{"compound": "Y3Au4Si4", "space_group": "Immm", "system": "neutral Au-on-Si antisite (3-fold site), 33-atom cell", "method": "DFT (r2SCAN)", "DOS near EF (about ±0.4 eV) [states/eV per atom]": 0.382}